Calculations on the aqueous cleavage of the Si-C bond of Si(OH)2-CH2 in the ring Si(OH)2CH2(SiH2CH2)2 (a cluster model of SiC or SiCO) by HF2⁻ (3 further explicit waters, etchant at 1 mol/L, associative path) with LC-ωPBE-D3(BJ)/SMD//B3LYP-D4 (remark: this method missed its lab check) yield a Gibbs energy of activation at 25 °C taken as the largest increase from the reactants or any preceding minimum of 173.8 kJ mol⁻¹ and a log10 of the Eyring rate constant per bond (s⁻¹) at 25 °C and 1 M etchant of -17.7. Calculations on the Ta–Al complex (Ta_Hf–Al_Zr) in ordered Hf0.5Zr0.5O2 (space group Pc, No. 7) (polar orthorhombic phase, Hf and Zr in alternate (001) planes, charge -1, spin 1/2, about C1 symmetry, nucleus: Zr with 7 O at 2.05 to 2.31 Å, 3.43 Å from the atom with the most spin) with PBEsol on HSE06 geometries (remark: hardly checked against measurements for such a metal; the isotropic part is numerically unsure by about 3 MHz; the isotropic part lacks core polarization) yield a ⁹¹Zr Fermi contact term A_iso of -2.00 MHz. Calculations on Li on Ga's site next to Sc on Ga's site in wurtzite GaN (space group P63mc) (net spin 3 μB at charge +1 and 2 μB at charge 0) with HSE06 (remark: the same atoms are lower as another defect; the spin is unsure; such values missed their lab check) yield an effective vibrational energy ħΩ of the charge +1 state along the +1/0 configuration coordinate of 32 meV, a relaxation energy in charge state 0, from the equilibrium geometry of charge state +1 of 0.61 eV, a HR factor, q = 0, starting at the q = +1 geometry of 14 and an effective vibrational energy ħΩ of the charge 0 state along the +1/0 configuration coordinate of 39 meV. Calculations on an O atom (bonded to 1 In, 1 Ga and 1 Zn; 3.25 Å from the defect) at interstitial H (charge -1; as a hydroxyl; nearest metals Zn at 2.7 Å, Ga at 2.7 Å, Ga at 2.9 Å, In at 2.9 Å and Ga at 3.2 Å) in In-Ga-Zn oxide (amorphous, 1:3:2 metal atomic ratio) with LAK on r²SCAN geometries (remark: such values missed their lab check; a learned potential made the glass; metals trap two of the electrons, and in HSE06 such forms are almost never as stable as charge +1) yield a ¹⁷O C_Q of 4.71 MHz. With binary-encounter-Bethe (BEB) theory on G0W0 levels//ωB97X-D3(BJ), we obtain for gaseous CdI (name: cadmium monoiodide) (remark: not checked against measurements) a total electron-impact ionization cross section at 10 eV of 0.587 Å², a total electron-impact ionization cross section at 12 eV of 2.00 Å², a total electron-impact ionization cross section at 15 eV of 3.98 Å², a total electron-impact ionization cross section at 20 eV of 6.28 Å², a total electron-impact ionization cross section at 30 eV of 9.17 Å² and a total electron-impact ionization cross section at 50 eV of 10.7 Å². Calculations on a regular O atom near the interface of amorphous SiO2 on rutile SnO2(101) (3.7 Å into the amorphous SiO2 from interface 1, total charge +1, reaction: O-H → H on another O, sought towards the channel's middle) with r²SCAN (remark: one path at one site in one model; the reactants have a lower arrangement; not checked against measurements) yield a reaction energy (negative = exothermic) of -0.63 eV. With r²SCAN+rVV10, we obtain for the reaction Ga(C2H5)3(g) → Ga(C2H5)2* + C2H5* (dissociative adsorption) at neighbouring atoms of two dimers in one row (bare Si and bare Si) on otherwise H-passivated Si(001)-2×1 surface (2.36 nm² surface cell) (remark: this method missed its lab check on barriers; no saddle was found; the barrier from the intact adsorbed state is unknown) an activation energy from the start of the reaction path of 0.00 eV. Calculations on CH3CH2OH(ads) → CH3CHOH(ads) + H(ads) on Mo(110) at an I precoverage of 5.3 nm⁻² (surface cell area 1.12 nm²) with rev-vdW-DF2 (remark: the barrier may be too high, as the path starts above the reactants' lowest state) yield a stretched C-H bond length in the TS geometry (bond breaking) of 1.69 Å, an imaginary frequency of the transition state (magnitude, rigid slab) of 775 cm-1, a net Bader charge on the adsorbate in the activated complex of -0.33 e and a zero-point energy contribution to the forward activation barrier of -0.25 eV. With PBE0-D3(BJ)//ωB97X-D3(BJ), we obtain for the reactant complex of the gas-phase insertion Si(CH3)3(N(CH3)2) + GeH2 → CH3GeH2Si(CH3)2N(CH3)CH3 (singlet state) (remark: not checked against measurements) a H_rel (298 K, separated reactants as zero) of -116.6 kJ mol⁻¹. With r²SCAN, we obtain for the O–Ti complex (O_i–Ti_In) in cubic In2O3 (charge +1, C1 symmetry, local vibrational mode: the only one, mainly a stretch of O-O) (remark: its lab check passed, but had no case like this) a harm. freq. of 924 cm-1, a harmonic wavenumber after ¹⁶O → ¹⁸O isotopic substitution of the defect's oxygen of 899 cm-1 and a harmonic wavenumber after ¹⁶O → ¹⁸O isotope substitution at an O site 1.46 Å from the defect O atom of 898 cm-1. Calculations on the etch step (*Ge)(*Si)GeCl2 + Cl(g) → (*Ge)GeCl3 + *Si• (Cl• breaking the Ge-Si back bond, from the Ge side; once the site has reacted with 1 Cl2) on Si0.5Ge0.5(100)-(2×1), with one Cl on each dimer atom (at a site where one Ge atom starts bonded to Cl at 2.18, Cl at 2.27, Si at 2.44, Ge at 2.53 Å, 1.22 nm² cell) with transition-state theory on rev-vdW-DF2//r²SCAN+rVV10 (remark: r2SCAN+rVV10 missed its lab check on barriers; includes the strain of a crowded layer; one random arrangement of the alloy; semilocal DFT tends to lower or remove radicals' barriers; the path was followed in a higher electronic state; the saddle may be that of another motion) yield a log10 of the surface reaction rate constant in s⁻¹ at 25 °C, from the adsorbed state of 6.4, a log10 of the surface reaction rate constant in s⁻¹ at 250 °C, from the adsorbed state of 8.9 and a log10 of the surface reaction rate constant in s⁻¹ at 600 °C, from the adsorbed state of 10.3. Calculations on an O atom (bonded to 1 Ga and 2 Zn at 1.82 to 2.00 Å) in amorphous Ga-Zn-O with Ga:Zn = 1:1 (non-defective cell, melt-quench realization 8) with r²SCAN with semicore states (remark: such values missed their lab check; a learned potential made the glass) yield a ¹⁷O C_Q of 5.50 MHz. With RPBE//rev-vdW-DF2, we obtain for the reaction Ni(CH3N(CH2)CH2CH(CH3)O)(dmap)* → Ni(dmap)* + CH3N(CH2)CH2CH(CH3)O* on Ni(111) (dmap: 1-dimethylamino-2-propoxide) (remark: the barrier may be too low, as DFT didn't follow the whole path) an activation barrier relative to the adsorbed reactant of 0.65 eV. Calculations on HCO adsorbed on the Ir(211) surface with 1.6 preadsorbed acetylacetonate ligands per nm² (1.82 nm² cell, acac: acetylacetonate) with rev-vdW-DF2 (remark: the layer has a lower arrangement that the search missed; the search may have missed a lower arrangement of the layer) yield a nearest-neighbour C_ads–Ir_surf distance of 1.94 Å, a nearest-neighbour O_ads–Ir_surf distance of 2.12 Å, a d(C–H) in the adsorbate of 1.11 Å and a d(C–O) in the adsorbate of 1.28 Å. Calculations on the reaction O-H* + Si2Cl6 → O-Si(SiCl3)Cl2* + HCl (first ligand exchange; SiCl3 = trichlorosilyl) on dried amorphous SiO2, with strained, exposed Si and 1.4 free OH per nm² (1.45 nm² supercell) with HSE06-D3(BJ)//r²SCAN+rVV10 with a CCSD(T) cluster correction (remark: not checked against measurements; one patch of a glass that a learned potential made) yield a reaction energy from separated reactants to separated products of -1.01 eV and a ΔE (separated reactants → adsorbed products, before desorption) of -0.70 eV. Calculations on gallium interstitial near the heterointerface of an amorphous Al2O3 film on amorphous InGaZn4O7 (4.6 Å into the amorphous Al2O3 from interface 2, bonded to 4 O at charge +3, bonded to 1 O at charge +1, Fermi level at the VBM of amorphous InGaZn4O7, against α-Ga) with r²SCAN (remark: one site in one model; not checked against measurements) yield an E_form(q = +2) of -1.83 eV and an E_form(q = +1) of -0.23 eV.